Within ωB97X-D3(BJ), the gas-phase protolysis Ir(acac)(CO)2 + H2O2 → Ir(OOH)(CO)2 + Hacac (Hacac: acetylacetone (enol), acac: acetylacetonate) is found to have a Ir-O distance (reacting bond in the first reactant) of 2.04 Å, a Ir-O Mayer bond order (reacting bond in the first reactant) of 0.94, a Hirshfeld charge on the Ir in the first reactant of 0.09 e, a H-O distance (reacting bond in the second reactant) of 0.97 Å and a H-O Mayer bond order (reacting bond in the second reactant) of 0.98.

Within ωB97X-D3(BJ), gaseous Ir(OH)⁻ (quartet, anion of: hydroxoiridium) (remark: a ground state's spin is unsure) is found to have a Ir-O distance of 2.015 Å.

Within ωB97X-D3(BJ), the product complex of the gas-phase ligand exchange Ir(acac)(cod) + SiH2Cl2 → Ir(cod)Cl + SiH2ClOC(CH3)(CHC(CH3)(O)) (singlet; acac: acetylacetonate, cod: 1,5-cyclooctadiene) is found to have a Ir-O distance (bond that the reaction breaks) of 3.34 Å, a Ir-O Mayer bond order (bond that the reaction breaks) of 0.00, a Si-Cl distance (bond that the reaction breaks) of 3.36 Å, a Si-Cl Mayer bond order (bond that the reaction breaks) of 0.07, a Ir-Cl distance (bond that the reaction forms) of 2.36 Å and a Ir-Cl Mayer bond order (bond that the reaction forms) of 0.65.

Within ωB97X-D3(BJ), the gas-phase protolysis Ir(MeCp)(chd) + HCOOH → Ir(HCOO)(chd) + MeCpH (MeCpH: 1-methylcyclopentadiene, chd: 1,3-cyclohexadiene) is found to have a Ir-O distance (new bond in the first product) of 2.16 Å, a Ir-O Mayer bond order (new bond in the first product) of 0.81, a Hirshfeld charge on the Ir in the first product of 0.19 e, a H-C distance (new bond in the second product) of 1.11 Å and a H-C Mayer bond order (new bond in the second product) of 0.92.

the gas-phase protolysis Ir(MeCp)(cod) + CH3OH → Ir(CH3O)(cod) + MeCpH (MeCpH: 1-methylcyclopentadiene, cod: 1,5-cyclooctadiene) was studied in ωB97X-D3(BJ), where its Ir-O distance (new bond in the first product) equals 1.93 Å, its Ir-O Mayer bond order (new bond in the first product) equals 0.77, its Hirshfeld charge on the Ir in the first product equals 0.30 e, its H-C distance (new bond in the second product) equals 1.11 Å and its H-C Mayer bond order (new bond in the second product) equals 0.92.